crystal	symmetry	method	formation energy [eV/atom]	lab value
cubic perovskite H3KMg	-	r2SCAN meta-GGA	-0.4	-
KClO4	P21/m	DFT (PBE)	-0.6	KClO4 (Pnma): formation enthalpy -0.7476 eV/atom (298.15 K)
AlIrS3	Pna2_1	r2SCAN+rVV10	-0.8	-
Cs3HgCl5	P2221	r2SCAN+rVV10	-1.8	-
Cd2CsLi3Se4	P3m1	r2SCAN meta-GGA	-1.1	-
CsF6Fe2	Fd-3m	DFT (PBE)	-2.3	-
Li2CaSiSe4	I-4	r2SCAN+rVV10	-1.2	-
BaLiSb	P6_3/mmc	r2SCAN meta-GGA	-1.1	-
LiMoO6V	Cm	r2SCAN+U	-2.2	-
CsNi2S2	I4/mmm	r2SCAN meta-GGA	-0.7	-
Fe6CuInH2	Fm-3m	r2SCAN meta-GGA	0.1	-
O3RbTa	Cmcm	r2SCAN meta-GGA	-2.8	-
Ni2O4Rb	R-3m	r2SCAN+U	-1.1	-
Co3MgRh4	Im-3m	r2SCAN meta-GGA	-0.1	-
Co7Nb2	Fmmm	r2SCAN meta-GGA	0.0	-
TlBiXeO2	Cmcm	r2SCAN+rVV10	-0.9	-